Simulation summary

YAG (Y3Al5O12) [Ia-3d], Ir on Y's site by DD-RSH-CAM -> lowest value of q among the stable charge states -2 e
TaC [Fm-3m], Ar trapped at a vacancy of Ta by PBEsol on rescaled r2SCAN geometries (remark: not checked against measurements; the small cell strains the interstitial, raising its energy) -> log10 of the vacancy concentration per host atom required to trap 50% of the Ar at 100 °C -84.7, log10 of the vacancy concentration per host atom required to trap 50% of the Ar at 400 °C -46.4, log10 of the vacancy concentration per host atom required to trap 50% of the Ar at 800 °C -28.7
unbroken Ge-O bond near the Al2O3-on-Ge(001) interface, 0.1 Å into the amorphous Al2O3 from interface 1, the upper (001) face of Ge against Al2O3, total charge 0, reaction: Ge-O + H2 → Ge-H + H-O by HSE06 + transition-state theory with a kT/h prefactor (remark: one path at one site in one model; not checked against measurements) -> log₁₀ of the forward reaction rate (s⁻¹) including zero-point energy at 125 °C 4.5, log₁₀ of the forward reaction rate (s⁻¹) including zero-point energy at 400 °C 8.2, zero-point-corrected log10 of the reverse reaction rate in s⁻¹ at 125 °C 6.0, zero-point-corrected log10 of the reverse reaction rate in s⁻¹ at 400 °C 9.1
bilayer of WSiGeN4 (N-Si-N-W-N-Ge-N from the bottom) with its upper layer shifted 7/12 of the cell's long diagonal from AbBcBbA AbBcBbA stacking, sites lettered from the bottom, anions in capitals, AbBcBbA BcCaCcB is at 1/3 by r2SCAN+rVV10 (remark: not checked against measurements) -> relative stacking energy (reference: AbBcBbA BcCaCcB) 4.26 meV per unit cell, spacing of the atomic planes bounding the van der Waals gap 2.949 Å, electrostatic potential jump from the vacuum below to the vacuum above -1104.3 mV
hydroxylated m-HfO2(001) surface at a bridging OH coverage of 7.6 nm⁻², band of the Hf-Cl stretch of Cl bonded to Hf (one mode per cell) at the reacting site after the step O-H* + O-HfCl3* → (O)2HfCl2* + HCl (earlier: HfCl4 binds at O-H and loses Cl as HCl; one surface proton had also moved), 1.1 nm² cell by PBEsol (remark: the product may have lower forms) -> average length of the stretching bonds 2.353 Å
an extra K atom in amorphous Ta50C25N25, relaxed from the largest voids, mean over sites by r2SCAN (remark: a learned potential made the glass) -> net Bader charge on K at the saddle point of the lowest-barrier jump 0.59 e, volume assigned to potassium by Bader partitioning at the transition state of the lowest-activation-energy hop 13.6 Å³, magnetic moment of K at the saddle point of the lowest-barrier hop 0 μ_B, distance between K and the closest neighboring atom at the saddle point of the lowest-barrier jump 2.39 Å
Cu diffusion along the Σ5 (210)[001] symmetric tilt grain boundary in fcc Rh by PBEsol (remark: the same calculation in r2SCAN missed its lab check) -> substitutional copper energy relative to the most stable copper state there 0.00 eV, energy of the Cu–vacancy complex on Rh sites above the most stable Cu configuration there 1.22 eV, energy difference between the Cu interstitial or interstitialcy and the most stable state of Cu there 0.33 eV
unsupported ML h-BN, one impact of a neutral 25 eV H atom, incident along the normal, on a line that passes 0.71 Å from B at the top and 0.73 Å from N at the top, slab at 0 K, at the moment of the greatest force on the projectile by RPBE on r2SCAN geometries (remark: not checked against measurements; one trajectory, not a mean) -> E_pot − E_pot(slab at rest, projectile at ∞) 10.60 eV
monoclinic ZrO2 [P21/c], Si on Zr's site next to a vacancy of O, charge +1, spin 1/2, on the O site with 3 Zr at a mean 2.09 Å, about C1 symmetry, nucleus: Si with 4 O at 1.66 to 1.70 Å, part of the defect, 3.36 Å from the atom with the most spin by HSE06 (remark: this charge is never the stable one) -> spin density integrated over the atom's Voronoi cell 0.011 electrons, p contribution to the site's PAW-sphere spin magnetisation -0.001 electrons, atomic d spin population ρ_d (PAW sphere) 0.001 electrons
perovskite BaZrO3 with 1 Ba vacancy and 1 O vacancy in 8 formula units, lowest arrangement found, stress-free, space group Amm2, pseudocubic axes a ≤ b ≤ c by PBEsol on r2SCAN+rVV10 geometries (remark: not checked against measurements) -> average Born effective charge of O along the a axis -2.91 e, avg. O Born effective charge (BEC, bb component) -2.91 e, mean Z*_cc(O) -2.78 e
Sn_6 cluster on a 1T-PtSe2 monolayer, lowest form found, unreacted with the surface by HSE06+D3(BJ)//r2SCAN+rVV10 (remark: the same calculation in r2SCAN+rVV10 missed its lab check) -> energy gain per atom on clustering of isolated adatoms (positive if clustering is favourable) 1.23 eV, binding energy per atom relative to free atoms (positive = bound) 2.90 eV, fragmentation energy into adsorbed clusters of 4 and 2 atoms 1.77 eV
H-terminated Ge(001)-(2×1), reaction Ge2H6(g) + H* → GeH3* + GeH4(g) (exchange with a surface group; the molecule's Ge atom gives one of its own H atoms to the leaving group, and takes the surface's) at a surface Sn atom next to Ge, 2.56 nm² cell by RPBE//r2SCAN+rVV10 (remark: not checked against measurements; a lower path may exist; the path's product lies well above the lowest) -> barrier for the back reaction of the adsorbed products 0.69 eV
Ga3AlP4 [P-43m, no. 215], Al-site vanadium, an ordered alloy, with the pure elements as reservoirs by r2SCAN with HSE06 band edges (remark: not checked against measurements) -> defect formation energy at mid-gap 1.13 eV, stable charge state q at midgap E_F 0.00 e
cluster of 5 Re atoms on the clean (100) surface of distorted cubic TaN, unreacted with the surface by r2SCAN+rVV10 (remark: this method missed its lab check; rests on an intact structure that is metastable against reacting with the surface; the program warned about an electronic state; the slab's magnetism may be an artefact; a soft, vacancy-free slab, unlike the real crystal; the flat form isn't level) -> energy of the non-flat (heaped or upright) geometry referenced to the flat-lying geometry -0.88 eV
rearranged form of α-cristobalite SiO2(101) with NH2, after adsorbing 3.7 HF per nm², reaction HF(g) → HF(surface, split or whole), 1.63 nm² cell by HSE06//r2SCAN+rVV10 (remark: not checked against measurements; the surface is metastable, as it has a lower form) -> mean reaction energy between zero coverage and this coverage -1.07 eV, incremental reaction energy, averaged from 2.5 per nm² up to this coverage -0.95 eV
amorphous gallium zinc oxide with an atomic Ga:Zn ratio of 5:1, O atom (bonded to 2 Ga and 1 Zn; 3.78 Å from the defect) at an O vacancy holding two H (charge 0; as two H on metals; the missing O was bonded to 3 Ga; nearest metals Ga at 1.9 Å, Ga at 2.1 Å, Ga at 2.6 Å, Ga at 3.0 Å and Ga at 3.4 Å) by HSE06 on r2SCAN geometries (remark: such values missed their lab check; a learned potential made the glass; the sign means little, as η is near 1) -> ¹⁷O QCC (C_Q) 4.56 MHz